Simulation summary

[MACE-MPA-0 (machine-learned potential)] WPt in Amm2, Ir_Pt (next to 4 Pt and 8 W), 1 of 18 replaced: substitutional energy = 0.01 eV
[HSE] Y7Ga3N2 in P2/m, Hg substituting for Ga (12-fold site), 1 in 6: substitutional energy = 0.07 eV
[WC] Sr2AuCu in P2_1/m, Na_Sr (next to 3 Au and 4 Cu), 1 of 16 replaced (remark: doubtful: it includes the strain energy of another functional's geometry): substitutional energy = 0.89 eV
[GGA-PBEsol] Rb2AcOsO6 in Fm-3m, Sr substituting for Rb, 1 in 8: substitutional energy = -2.17 eV
[PET-OMAD-S (machine-learned potential)] Mg2Sc3Cu in P4/mmm, Ag_Mg, 1 of 8 replaced: substitutional energy = -0.51 eV
[HSE] Hg3Zn4Te7 in P1, Cd_Hg (site 1 of 3), 1 of 6 replaced (remark: doubtful: it includes the strain energy of another functional's geometry): substitutional energy = -0.63 eV
[GGA-PBEsol] monoclinic zirconium dioxide in P2_1/c, Si_O (3-fold site), 1 of 16 replaced: substitutional energy = 8.89 eV
[r2SCAN+D4] Ba4Al5 in P6_3/mmc, Cs_Ba (10-fold site), 1 of 16 replaced (remark: doubtful: the cells may be in different spin or electronic states, so their differences needn't come from the stated change): substitutional energy = 0.60 eV
[HSE] PtCu3 in Pm-3m, Sb substituting for Cu, 1 in 24: substitutional energy = -0.87 eV
[GGA-PBEsol] Ti5Nb3CN7 in Cm, W_Nb (site 2 of 2), 1 of 6 replaced: substitutional energy = 1.83 eV
[GGA-PBEsol] Nb2Fe in I4/mcm, Co_Fe, 1 of 8 replaced: substitutional energy = -0.29 eV
[MACE-MPA-0 (machine-learned potential)] cadmium diarsenide (CdAs2) in I4_122, Mg_Cd, 1 of 8 replaced: substitutional energy = -0.58 eV
[r2SCAN+D3(BJ)-ATM] LaO2 in Immm, Zr_La, 1 of 10 replaced: substitutional energy = 0.95 eV
[optB88-vdW] AcZnPO in P4/nmm, S_P, 1 of 8 replaced (remark: doubtful: it includes the strain energy of another functional's geometry): substitutional energy = -0.66 eV
[HSE] Au5Ag5Sn2 in C2/m, Cd_Au (next to 7 Ag, 3 Au and 2 Sn), 1 of 15 replaced: substitutional energy = -0.06 eV
[GGA-PBEsol] Mg2GaAl3O8 in R3m, F_O (next to 3 Al and 1 Mg), 1 of 32 replaced: substitutional energy = 1.50 eV
[MACE-MPA-0 (machine-learned potential)] Co2AlSi2 in P-3m1, Mg_Co, 1 of 12 replaced: substitutional energy = 2.69 eV
[HSE] Sn5SiGe6 in P1, Bi_Sn (next to 3 Ge and 1 Sn), 1 of 10 replaced (remark: doubtful: it includes the strain energy of another functional's geometry): substitutional energy = 0.79 eV
[r²SCAN] WMo2Al in P4_2/mmc, Mn_W, 1 of 8 replaced (remark: doubtful: a missing or small moment may come from starting with too little spin, or none): substitutional energy = 0.71 eV
[AM05] ordered Mg0.4Cd0.6S in R-3m, Al_Cd (site 2 of 2), 1 of 9 replaced (remark: doubtful: it includes the strain energy of another functional's geometry): substitutional energy = -0.44 eV
[MACE-MPA-0 (machine-learned potential)] orthorhombic germanium selenide, C_Se, 1 of 16 replaced (remark: doubtful: it includes the strain energy of another functional's geometry): substitutional energy = 3.79 eV
[GGA-PBEsol] Ca3Mg2Al7 in C2/m, Hg_Al (6-fold site), 1 of 21 replaced: substitutional energy = -0.21 eV
[rVV10] LiMn3S4F2 in P-3m1, Ge_Mn (next to 3 F and 3 S), 1 of 9 replaced: substitutional energy = 0.21 eV
[r²SCAN] RhIrB2O6 in R-3, Pt_Ir, 1 of 4 replaced: substitutional energy = 1.53 eV